DFT results

| crystal | symmetry | functional | result |
|---|---|---|---|
| Y2Co2AlSn3 | Cm | r2SCAN | interband contribution to ε_2 at 3 eV 13; interband contribution to ε_2 at 5 eV 12 |
| Sr4InGa2 | R-3m | r2SCAN | interband contribution to ε_2 at 0.5 eV 40; interband contribution to ε_2 at 0.75 eV 37; interband contribution to ε_2 at 1 eV 31; interband contribution to ε_2 at 1.25 eV 33; interband contribution to ε_2 at 1.5 eV 25; interband contribution to ε_2 at 2 eV 16 |
| Co2RhIr2 | P-3m1 | r2SCAN | interband contribution to ε_2 at 3 eV 18; interband contribution to ε_2 at 5 eV 5.5 |
| EuHg | Pm-3m | r2SCAN | interband contribution to ε_2 at 3 eV 6.9; interband contribution to ε_2 at 5 eV 4.9 |
| Sc6Rh2Ga | Immm | r2SCAN | interband contribution to ε_2 at 3 eV 12; interband contribution to ε_2 at 5 eV 8.3 |
| HfPt | Pnma | r2SCAN | interband contribution to ε_2 at 3 eV 12; interband contribution to ε_2 at 5 eV 12 |
| AgAuIn2 | Amm2 | r2SCAN | interband contribution to ε_2 at 3 eV 6.1; interband contribution to ε_2 at 5 eV 3.0 |
| SrNi6Cu6 | Immm | r2SCAN | interband contribution to ε_2 at 0.5 eV 86; interband contribution to ε_2 at 0.75 eV 52; interband contribution to ε_2 at 1 eV 35; interband contribution to ε_2 at 1.25 eV 30; interband contribution to ε_2 at 1.5 eV 23; interband contribution to ε_2 at 2 eV 17 |
| Ca2Pt4Si3As | P-4m2 | r2SCAN | interband contribution to ε_2 at 0.5 eV 65; interband contribution to ε_2 at 0.75 eV 46; interband contribution to ε_2 at 1 eV 37; interband contribution to ε_2 at 1.25 eV 32; interband contribution to ε_2 at 1.5 eV 23; interband contribution to ε_2 at 2 eV 13 |
| LaTh3As4 | Cmmm | r2SCAN+rVV10 | interband contribution to ε_2 at 3 eV 7.4; interband contribution to ε_2 at 5 eV 8.7 |
| Sr2MgAg3Al4 | P-4m2 | r2SCAN | interband contribution to ε_2 at 3 eV 7.7; interband contribution to ε_2 at 5 eV 3.7 |
| La4CoPdI2 | P2/m | r2SCAN+rVV10 | interband contribution to ε_2 at 3 eV 9.0; interband contribution to ε_2 at 5 eV 6.9 |
| SrZn3Al | I4mm | r2SCAN | interband contribution to ε_2 at 0.5 eV 52; interband contribution to ε_2 at 0.75 eV 32; interband contribution to ε_2 at 1 eV 28; interband contribution to ε_2 at 1.25 eV 25; interband contribution to ε_2 at 1.5 eV 19; interband contribution to ε_2 at 2 eV 20 |
| Ag4Zn8Al | Pmm2 | r2SCAN | interband contribution to ε_2 at 3 eV 13; interband contribution to ε_2 at 5 eV 2.8 |
| Pd6ZnAs | P4/mmm | r2SCAN | interband contribution to ε_2 at 0.5 eV 39; interband contribution to ε_2 at 0.75 eV 46; interband contribution to ε_2 at 1 eV 52; interband contribution to ε_2 at 1.25 eV 47; interband contribution to ε_2 at 1.5 eV 43; interband contribution to ε_2 at 2 eV 33 |
| SbSe2 | P-3m1 | r2SCAN+rVV10 | interband contribution to ε_2 at 3 eV 14; interband contribution to ε_2 at 5 eV 12 |
| Y3Pd5Cu2 | P4/mbm | r2SCAN | interband contribution to ε_2 at 0.5 eV 84; interband contribution to ε_2 at 0.75 eV 53; interband contribution to ε_2 at 1 eV 41; interband contribution to ε_2 at 1.25 eV 31; interband contribution to ε_2 at 1.5 eV 22; interband contribution to ε_2 at 2 eV 15 |
| Zr4C2BiP | P-6m2 | r2SCAN | interband contribution to ε_2 at 0.5 eV 44; interband contribution to ε_2 at 0.75 eV 45; interband contribution to ε_2 at 1 eV 45; interband contribution to ε_2 at 1.25 eV 43; interband contribution to ε_2 at 1.5 eV 28; interband contribution to ε_2 at 2 eV 17 |
| Na2YF6 | P-62m | r2SCAN | interband contribution to ε_2 at 0.5 eV 9.8; interband contribution to ε_2 at 0.75 eV 7.5; interband contribution to ε_2 at 1 eV 4.7; interband contribution to ε_2 at 1.25 eV 0.91; interband contribution to ε_2 at 1.5 eV 0.34; interband contribution to ε_2 at 2 eV 0.15 |
| ScPd4Pt | Cmmm | r2SCAN | interband contribution to ε_2 at 3 eV 15; interband contribution to ε_2 at 5 eV 6.8 |
| La2RhIn6Sn2 | P4/mmm | r2SCAN | interband contribution to ε_2 at 3 eV 11; interband contribution to ε_2 at 5 eV 6.8 |
| Ca2Pd3Ag | P63/mmc | r2SCAN | interband contribution to ε_2 at 0.5 eV 47; interband contribution to ε_2 at 0.75 eV 50; interband contribution to ε_2 at 1 eV 34; interband contribution to ε_2 at 1.25 eV 24; interband contribution to ε_2 at 1.5 eV 20; interband contribution to ε_2 at 2 eV 14 |
| Mg8NiIr2 | C2/m | r2SCAN | interband contribution to ε_2 at 0.5 eV 59; interband contribution to ε_2 at 0.75 eV 42; interband contribution to ε_2 at 1 eV 36; interband contribution to ε_2 at 1.25 eV 33; interband contribution to ε_2 at 1.5 eV 22; interband contribution to ε_2 at 2 eV 16 |
| MoRu4Ga3 | I4/mmm | r2SCAN | interband contribution to ε_2 at 3 eV 28; interband contribution to ε_2 at 5 eV 11 |